Simulation summary

Ta₂MoS₆ (Cm, monoclinic) / r2SCAN+rVV10 / partial DOS of Ta 5d states at EF per eV and Ta atom 0.85 / partial DOS of Mo 4d states at EF per eV and Mo atom 1.07 / partial DOS of S 3p states at EF per eV and S atom 0.14
Ba₄AuO (I4₁/a, tetragonal) / DFT (r2SCAN) / nearest-neighbour bond length d(Ba–O) 2.54 Å / nearest-neighbour bond length d(Ba–Au) 3.43 Å